Relaxed structures from a DFT study of CH3CH2I adsorbed on Ir(111) precovered with 7.8 CO per nm²

They can include metastable forms and reference structures, such as a clean host or a free molecule. Learned potentials proposed many of the starting structures, and made any amorphous part.

A slab (C10H5IIr96O8), relaxed in rev-vdW-DF2 with the first 64 atoms held:
120
Lattice="10.9144 0 0 -5.4572 9.4522 0 0 0 30" pbc="T T F"
Ir 1.364 0.788 6
Ir 4.093 0.788 6
Ir 6.822 0.788 6
Ir 9.55 0.788 6
Ir 0 3.151 6
Ir 2.729 3.151 6
Ir 5.457 3.151 6
Ir 8.186 3.151 6
Ir -1.364 5.514 6
Ir 1.364 5.514 6
Ir 4.093 5.514 6
Ir 6.822 5.514 6
Ir -2.729 7.877 6
Ir 0 7.877 6
Ir 2.729 7.877 6
Ir 5.457 7.877 6
Ir 0 0 8.228
Ir 2.729 0 8.228
Ir 5.457 0 8.228
Ir 8.186 0 8.228
Ir -1.364 2.363 8.228
Ir 1.364 2.363 8.228
Ir 4.093 2.363 8.228
Ir 6.822 2.363 8.228
Ir -2.729 4.726 8.228
Ir 0 4.726 8.228
Ir 2.729 4.726 8.228
Ir 5.457 4.726 8.228
Ir -4.093 7.089 8.228
Ir -1.364 7.089 8.228
Ir 1.364 7.089 8.228
Ir 4.093 7.089 8.228
Ir 0 1.575 10.456
Ir 2.729 1.575 10.456
Ir 5.457 1.575 10.456
Ir 8.186 1.575 10.456
Ir -1.364 3.938 10.456
Ir 1.364 3.938 10.456
Ir 4.093 3.938 10.456
Ir 6.822 3.938 10.456
Ir -2.729 6.301 10.456
Ir 0 6.301 10.456
Ir 2.729 6.301 10.456
Ir 5.457 6.301 10.456
Ir -4.093 8.665 10.456
Ir -1.364 8.665 10.456
Ir 1.364 8.665 10.456
Ir 4.093 8.665 10.456
Ir 1.364 0.788 12.684
Ir 4.093 0.788 12.684
Ir 6.822 0.788 12.684
Ir 9.55 0.788 12.684
Ir 0 3.151 12.684
Ir 2.729 3.151 12.684
Ir 5.457 3.151 12.684
Ir 8.186 3.151 12.684
Ir -1.364 5.514 12.684
Ir 1.364 5.514 12.684
Ir 4.093 5.514 12.684
Ir 6.822 5.514 12.684
Ir -2.729 7.877 12.684
Ir 0 7.877 12.684
Ir 2.729 7.877 12.684
Ir 5.457 7.877 12.684
Ir 0.01 0.004 14.881
Ir 2.752 0.008 14.908
Ir 1.377 2.352 14.904
Ir 4.103 2.356 14.947
Ir 6.807 2.36 14.926
Ir 9.538 2.364 14.88
Ir 0.008 4.732 14.878
Ir 2.743 4.719 14.878
Ir 8.171 4.726 14.879
Ir -4.087 7.08 14.887
Ir -1.345 7.094 14.908
Ir 1.353 7.09 14.909
Ir 4.097 7.073 14.879
Ir 2.706 9.448 14.891
Ir 5.459 4.719 14.95
Ir -0.005 9.44 14.959
Ir -1.348 3.948 17.026
Ir 1.36 3.938 17.025
Ir -2.715 6.291 17.03
Ir 2.74 6.295 17.036
Ir -4.105 8.664 17.031
Ir 4.117 8.657 17.017
Ir -0.013 1.567 17.099
Ir 8.211 1.569 17.066
Ir 2.682 1.574 17.296
Ir 5.483 1.569 17.256
Ir 4.062 3.97 17.271
Ir 6.881 3.955 17.293
Ir 0.016 6.238 17.292
Ir 5.472 6.356 17.297
Ir -1.393 8.623 17.288
Ir 1.427 8.637 17.292
C 2.459 1.58 19.115
C 5.543 1.556 19.099
C 7.118 4.093 19.112
C 3.859 4.174 19.097
C 0.064 5.87 19.1
C 5.546 6.641 19.112
C -1.61 8.399 19.106
C 1.699 8.495 19.104
I -1.102 1.935 19.565
O 3.73 4.317 20.239
O 0.103 5.61 20.229
O -1.753 8.242 20.246
O 1.877 8.392 20.247
O 5.579 1.545 20.257
O 2.304 1.59 20.267
O 7.271 4.199 20.257
O 5.611 6.804 20.259
H -5.028 9.37 20.489
H 4.143 8.967 20.757
C 10.395 0.247 20.922
C -0.422 0.764 22.332
H 0.35 1.538 22.436
H 9.533 1.155 22.699
H 5.319 9.37 22.981

A slab (C10H5IIr96O8), relaxed in rev-vdW-DF2 with the first 64 atoms held:
120
Lattice="10.9144 0 0 -5.4572 9.4522 0 0 0 30" pbc="T T F"
Ir 1.364 0.788 6
Ir 4.093 0.788 6
Ir 6.822 0.788 6
Ir 9.55 0.788 6
Ir 0 3.151 6
Ir 2.729 3.151 6
Ir 5.457 3.151 6
Ir 8.186 3.151 6
Ir -1.364 5.514 6
Ir 1.364 5.514 6
Ir 4.093 5.514 6
Ir 6.822 5.514 6
Ir -2.729 7.877 6
Ir 0 7.877 6
Ir 2.729 7.877 6
Ir 5.457 7.877 6
Ir 0 0 8.228
Ir 2.729 0 8.228
Ir 5.457 0 8.228
Ir 8.186 0 8.228
Ir -1.364 2.363 8.228
Ir 1.364 2.363 8.228
Ir 4.093 2.363 8.228
Ir 6.822 2.363 8.228
Ir -2.729 4.726 8.228
Ir 0 4.726 8.228
Ir 2.729 4.726 8.228
Ir 5.457 4.726 8.228
Ir -4.093 7.089 8.228
Ir -1.364 7.089 8.228
Ir 1.364 7.089 8.228
Ir 4.093 7.089 8.228
Ir 0 1.575 10.456
Ir 2.729 1.575 10.456
Ir 5.457 1.575 10.456
Ir 8.186 1.575 10.456
Ir -1.364 3.938 10.456
Ir 1.364 3.938 10.456
Ir 4.093 3.938 10.456
Ir 6.822 3.938 10.456
Ir -2.729 6.301 10.456
Ir 0 6.301 10.456
Ir 2.729 6.301 10.456
Ir 5.457 6.301 10.456
Ir -4.093 8.665 10.456
Ir -1.364 8.665 10.456
Ir 1.364 8.665 10.456
Ir 4.093 8.665 10.456
Ir 1.364 0.788 12.684
Ir 4.093 0.788 12.684
Ir 6.822 0.788 12.684
Ir 9.55 0.788 12.684
Ir 0 3.151 12.684
Ir 2.729 3.151 12.684
Ir 5.457 3.151 12.684
Ir 8.186 3.151 12.684
Ir -1.364 5.514 12.684
Ir 1.364 5.514 12.684
Ir 4.093 5.514 12.684
Ir 6.822 5.514 12.684
Ir -2.729 7.877 12.684
Ir 0 7.877 12.684
Ir 2.729 7.877 12.684
Ir 5.457 7.877 12.684
Ir 0.014 0.012 14.882
Ir 2.752 0.012 14.909
Ir 1.379 2.376 14.949
Ir 6.81 2.36 14.931
Ir 9.547 2.364 14.881
Ir 0.01 4.725 14.876
Ir 2.738 4.707 14.899
Ir 5.463 4.716 14.943
Ir 8.17 4.72 14.88
Ir -1.36 7.103 14.881
Ir 1.373 7.095 14.882
Ir 4.103 7.07 14.881
Ir 6.818 7.082 14.881
Ir 2.706 9.451 14.891
Ir 4.095 2.357 14.951
Ir -0.005 9.451 14.955
Ir -1.357 3.966 17.033
Ir -2.705 6.291 17.023
Ir -0.009 6.291 17.022
Ir 2.738 6.302 17.027
Ir 4.119 8.648 17.02
Ir -4.1 8.658 17.03
Ir -0.016 1.557 17.096
Ir 8.209 1.563 17.067
Ir 4.09 3.959 17.246
Ir 2.696 1.552 17.296
Ir 5.488 1.556 17.263
Ir 1.325 3.984 17.292
Ir 6.889 3.952 17.297
Ir 5.475 6.356 17.298
Ir -1.379 8.597 17.299
Ir 1.421 8.609 17.303
C 2.489 1.47 19.116
C 5.608 1.478 19.101
C 4.064 4.065 19.09
C 7.153 4.092 19.111
C 1.119 4.34 19.09
C 5.556 6.627 19.114
C -1.515 8.256 19.107
C 1.662 8.329 19.104
I 9.699 1.812 19.548
O 4.055 4.126 20.246
O 0.983 4.58 20.217
O -1.599 8.025 20.24
O 1.827 8.136 20.238
O 2.331 1.425 20.267
O 5.695 1.417 20.255
O 7.325 4.196 20.254
O 5.628 6.782 20.262
H -5.116 9.294 20.52
H 4.064 8.875 20.823
C 10.307 0.171 20.952
C 10.415 0.749 22.337
H 0.263 1.537 22.399
H 9.456 1.141 22.702
H 5.263 9.387 23.018

A slab (C10H5IIr96O8), relaxed in rev-vdW-DF2 with the first 64 atoms held:
120
Lattice="10.9144 0 0 -5.4572 9.4522 0 0 0 30" pbc="T T F"
Ir 1.364 0.788 6
Ir 4.093 0.788 6
Ir 6.822 0.788 6
Ir 9.55 0.788 6
Ir 0 3.151 6
Ir 2.729 3.151 6
Ir 5.457 3.151 6
Ir 8.186 3.151 6
Ir -1.364 5.514 6
Ir 1.364 5.514 6
Ir 4.093 5.514 6
Ir 6.822 5.514 6
Ir -2.729 7.877 6
Ir 0 7.877 6
Ir 2.729 7.877 6
Ir 5.457 7.877 6
Ir 0 0 8.228
Ir 2.729 0 8.228
Ir 5.457 0 8.228
Ir 8.186 0 8.228
Ir -1.364 2.363 8.228
Ir 1.364 2.363 8.228
Ir 4.093 2.363 8.228
Ir 6.822 2.363 8.228
Ir -2.729 4.726 8.228
Ir 0 4.726 8.228
Ir 2.729 4.726 8.228
Ir 5.457 4.726 8.228
Ir -4.093 7.089 8.228
Ir -1.364 7.089 8.228
Ir 1.364 7.089 8.228
Ir 4.093 7.089 8.228
Ir 0 1.575 10.456
Ir 2.729 1.575 10.456
Ir 5.457 1.575 10.456
Ir 8.186 1.575 10.456
Ir -1.364 3.938 10.456
Ir 1.364 3.938 10.456
Ir 4.093 3.938 10.456
Ir 6.822 3.938 10.456
Ir -2.729 6.301 10.456
Ir 0 6.301 10.456
Ir 2.729 6.301 10.456
Ir 5.457 6.301 10.456
Ir -4.093 8.665 10.456
Ir -1.364 8.665 10.456
Ir 1.364 8.665 10.456
Ir 4.093 8.665 10.456
Ir 1.364 0.788 12.684
Ir 4.093 0.788 12.684
Ir 6.822 0.788 12.684
Ir 9.55 0.788 12.684
Ir 0 3.151 12.684
Ir 2.729 3.151 12.684
Ir 5.457 3.151 12.684
Ir 8.186 3.151 12.684
Ir -1.364 5.514 12.684
Ir 1.364 5.514 12.684
Ir 4.093 5.514 12.684
Ir 6.822 5.514 12.684
Ir -2.729 7.877 12.684
Ir 0 7.877 12.684
Ir 2.729 7.877 12.684
Ir 5.457 7.877 12.684
Ir 0.002 0.012 14.883
Ir 2.724 0.009 14.881
Ir 5.467 0.001 14.877
Ir 8.185 0.016 14.914
Ir -1.356 2.366 14.936
Ir 4.082 2.368 14.904
Ir 6.831 2.378 14.889
Ir -2.725 4.735 14.918
Ir -0.002 4.705 14.92
Ir 2.744 4.694 14.915
Ir 5.471 4.736 14.913
Ir -1.367 7.067 14.886
Ir 1.375 7.068 14.888
Ir 4.103 7.081 14.887
Ir 6.822 7.084 14.893
Ir 1.369 2.366 14.954
Ir 5.47 1.542 17.036
Ir 6.832 3.939 17.048
Ir 2.746 6.3 17.037
Ir -4.088 8.658 17.021
Ir -1.343 8.661 17.017
Ir 4.092 8.65 17.036
Ir 0.018 6.304 17.057
Ir 1.357 8.645 17.105
Ir 0.001 1.518 17.269
Ir 2.768 1.511 17.288
Ir 8.141 1.552 17.287
Ir 4.149 3.922 17.266
Ir -1.377 3.955 17.277
Ir 1.388 3.956 17.276
Ir -2.713 6.342 17.294
Ir 5.441 6.338 17.293
C -0.07 1.228 19.093
C 2.895 1.24 19.103
C 7.862 1.545 19.102
C 4.511 3.78 19.072
C -1.44 4.024 19.116
C 1.503 4.055 19.109
C 5.25 6.638 19.103
C -2.671 6.672 19.101
I 1.222 7.591 19.616
O -0.122 1.036 20.234
O 2.954 1.067 20.249
O 7.671 1.544 20.247
O 4.767 3.675 20.198
O 5.105 6.848 20.234
O -2.642 6.906 20.238
O -1.48 4.07 20.272
O 1.596 4.101 20.264
H 5.502 0.4 20.508
H -0.967 8.425 20.966
C 0.025 8.883 21.012
C 0.668 8.868 22.372
H 1.683 9.286 22.356
H 0.697 7.86 22.808
H 5.514 0.048 23.04

A slab (C10H5IIr96O8), relaxed in rev-vdW-DF2 with the first 64 atoms held:
120
Lattice="10.9144 0 0 -5.4572 9.4522 0 0 0 30" pbc="T T F"
Ir 1.364 0.788 6
Ir 4.093 0.788 6
Ir 6.822 0.788 6
Ir 9.55 0.788 6
Ir 0 3.151 6
Ir 2.729 3.151 6
Ir 5.457 3.151 6
Ir 8.186 3.151 6
Ir -1.364 5.514 6
Ir 1.364 5.514 6
Ir 4.093 5.514 6
Ir 6.822 5.514 6
Ir -2.729 7.877 6
Ir 0 7.877 6
Ir 2.729 7.877 6
Ir 5.457 7.877 6
Ir 0 0 8.228
Ir 2.729 0 8.228
Ir 5.457 0 8.228
Ir 8.186 0 8.228
Ir -1.364 2.363 8.228
Ir 1.364 2.363 8.228
Ir 4.093 2.363 8.228
Ir 6.822 2.363 8.228
Ir -2.729 4.726 8.228
Ir 0 4.726 8.228
Ir 2.729 4.726 8.228
Ir 5.457 4.726 8.228
Ir -4.093 7.089 8.228
Ir -1.364 7.089 8.228
Ir 1.364 7.089 8.228
Ir 4.093 7.089 8.228
Ir 0 1.575 10.456
Ir 2.729 1.575 10.456
Ir 5.457 1.575 10.456
Ir 8.186 1.575 10.456
Ir -1.364 3.938 10.456
Ir 1.364 3.938 10.456
Ir 4.093 3.938 10.456
Ir 6.822 3.938 10.456
Ir -2.729 6.301 10.456
Ir 0 6.301 10.456
Ir 2.729 6.301 10.456
Ir 5.457 6.301 10.456
Ir -4.093 8.665 10.456
Ir -1.364 8.665 10.456
Ir 1.364 8.665 10.456
Ir 4.093 8.665 10.456
Ir 1.364 0.788 12.684
Ir 4.093 0.788 12.684
Ir 6.822 0.788 12.684
Ir 9.55 0.788 12.684
Ir 0 3.151 12.684
Ir 2.729 3.151 12.684
Ir 5.457 3.151 12.684
Ir 8.186 3.151 12.684
Ir -1.364 5.514 12.684
Ir 1.364 5.514 12.684
Ir 4.093 5.514 12.684
Ir 6.822 5.514 12.684
Ir -2.729 7.877 12.684
Ir 0 7.877 12.684
Ir 2.729 7.877 12.684
Ir 5.457 7.877 12.684
Ir 2.747 0.003 14.907
Ir 5.445 0.001 14.913
Ir -1.351 2.352 14.876
Ir 1.388 2.373 14.905
Ir 6.798 2.355 14.888
Ir 0.012 4.714 14.909
Ir 2.74 4.723 14.943
Ir 5.441 4.729 14.905
Ir 8.182 4.716 14.881
Ir -1.357 7.094 14.883
Ir 1.377 7.085 14.881
Ir 4.097 7.081 14.949
Ir 6.811 7.091 14.881
Ir 2.731 9.447 14.908
Ir 5.461 9.44 14.883
Ir 4.085 2.352 14.955
Ir 0.013 1.563 17.024
Ir 6.838 3.948 17.023
Ir -2.707 6.283 17.032
Ir -0.01 6.295 17.034
Ir -4.079 8.655 17.029
Ir 1.369 8.653 17.044
Ir 8.203 1.572 17.062
Ir -1.377 3.948 17.096
Ir 4.124 3.935 17.247
Ir 2.703 1.534 17.285
Ir 5.51 1.547 17.295
Ir 1.327 3.943 17.288
Ir 2.702 6.337 17.272
Ir 5.53 6.31 17.29
Ir -1.353 8.594 17.293
Ir 4.114 8.707 17.304
C 2.496 1.314 19.104
C 5.748 1.385 19.108
C 4.208 3.936 19.087
C 1.205 4.002 19.119
C 5.817 6.46 19.1
C 2.518 6.574 19.096
C -1.341 8.189 19.094
C 4.234 8.95 19.12
I 9.056 2.808 19.518
O 2.366 1.161 20.246
O 4.264 3.935 20.246
H 6.8 4.095 20.22
O 5.998 6.593 20.239
O 2.405 6.744 20.236
O -1.334 7.897 20.216
O 5.916 1.271 20.253
O 1.129 4.053 20.275
O 4.322 9.116 20.265
H -2.681 5.144 20.549
C 7.765 4.169 20.728
C 7.748 3.714 22.163
H 7.323 2.708 22.271
H 8.748 3.739 22.619
H 7.104 4.41 22.727

A slab (C8Ir96O8), relaxed in rev-vdW-DF2 with the first 64 atoms held:
112
Lattice="10.9144 0 0 -5.4572 9.4522 0 0 0 30" pbc="T T F"
Ir 1.364 0.788 6
Ir 4.093 0.788 6
Ir 6.822 0.788 6
Ir 9.55 0.788 6
Ir 0 3.151 6
Ir 2.729 3.151 6
Ir 5.457 3.151 6
Ir 8.186 3.151 6
Ir -1.364 5.514 6
Ir 1.364 5.514 6
Ir 4.093 5.514 6
Ir 6.822 5.514 6
Ir -2.729 7.877 6
Ir 0 7.877 6
Ir 2.729 7.877 6
Ir 5.457 7.877 6
Ir 0 0 8.228
Ir 2.729 0 8.228
Ir 5.457 0 8.228
Ir 8.186 0 8.228
Ir -1.364 2.363 8.228
Ir 1.364 2.363 8.228
Ir 4.093 2.363 8.228
Ir 6.822 2.363 8.228
Ir -2.729 4.726 8.228
Ir 0 4.726 8.228
Ir 2.729 4.726 8.228
Ir 5.457 4.726 8.228
Ir -4.093 7.089 8.228
Ir -1.364 7.089 8.228
Ir 1.364 7.089 8.228
Ir 4.093 7.089 8.228
Ir 0 1.575 10.456
Ir 2.729 1.575 10.456
Ir 5.457 1.575 10.456
Ir 8.186 1.575 10.456
Ir -1.364 3.938 10.456
Ir 1.364 3.938 10.456
Ir 4.093 3.938 10.456
Ir 6.822 3.938 10.456
Ir -2.729 6.301 10.456
Ir 0 6.301 10.456
Ir 2.729 6.301 10.456
Ir 5.457 6.301 10.456
Ir -4.093 8.665 10.456
Ir -1.364 8.665 10.456
Ir 1.364 8.665 10.456
Ir 4.093 8.665 10.456
Ir 1.364 0.788 12.684
Ir 4.093 0.788 12.684
Ir 6.822 0.788 12.684
Ir 9.55 0.788 12.684
Ir 0 3.151 12.684
Ir 2.729 3.151 12.684
Ir 5.457 3.151 12.684
Ir 8.186 3.151 12.684
Ir -1.364 5.514 12.684
Ir 1.364 5.514 12.684
Ir 4.093 5.514 12.684
Ir 6.822 5.514 12.684
Ir -2.729 7.877 12.684
Ir 0 7.877 12.684
Ir 2.729 7.877 12.684
Ir 5.457 7.877 12.684
Ir 2.755 0.006 14.907
Ir 1.39 2.363 14.881
Ir 6.798 2.364 14.914
Ir 9.538 2.36 14.877
Ir 0.008 4.734 14.886
Ir 2.746 4.723 14.886
Ir 8.173 4.727 14.886
Ir -4.085 7.076 14.891
Ir -1.344 7.091 14.913
Ir 1.356 7.09 14.913
Ir 4.094 7.071 14.886
Ir -5.445 9.441 14.868
Ir 2.704 9.444 14.89
Ir 4.1 2.356 14.957
Ir 5.463 4.718 14.958
Ir -0.003 9.44 14.961
Ir -0.022 1.57 17.036
Ir 8.241 1.567 17.044
Ir -1.335 3.905 17.035
Ir 1.353 3.924 17.03
Ir -2.717 6.288 17.036
Ir 2.744 6.296 17.041
Ir -4.113 8.675 17.026
Ir 4.125 8.689 17.032
Ir 5.485 1.569 17.242
Ir 2.663 1.575 17.293
Ir 6.897 3.943 17.293
Ir 4.066 3.97 17.275
Ir 0.015 6.235 17.282
Ir 5.474 6.36 17.304
Ir -1.392 8.624 17.277
Ir 1.435 8.646 17.288
C 2.301 1.564 19.108
C 5.505 1.555 19.093
C 7.213 4.025 19.113
C 3.886 4.154 19.108
C 0.077 5.888 19.099
C 5.539 6.702 19.12
C -1.597 8.418 19.104
C 1.759 8.537 19.106
O 5.5 1.543 20.248
O 2.059 1.562 20.238
O 7.42 4.099 20.248
O 0.126 5.65 20.229
O -1.727 8.275 20.244
O 1.97 8.454 20.24
O 3.773 4.28 20.251
O 5.591 6.928 20.252
